Computed values

Compound & Case & Theory & Remark & Solute segregation energy to the energetically preferred site from a substitutional site in bulk HfO$_2$ (negative if bound) [eV] \\
\hline
Zr substituting for Hf at the (100) twin boundary in monoclinic HfO2 & charge 0, one solute atom per 1.10 nm² & DFT (PBEsol) & not checked against measurements & 0.00 \\